{"formula": "rhombohedral CoIrF6", "sg": "No. 148", "xc": "r2SCAN+U shifted to the HSE06 gap", "refractive index in the long-wavelength limit": 1.79, "ε∞": 3.19, "real part of the complex refractive index at 589 nm": 2.03, "birefringence in the long-wavelength limit": 0.119, "589 nm birefringence": 0.178, "direct absorption edge (α = 1 μm⁻¹) [eV]": 2.00}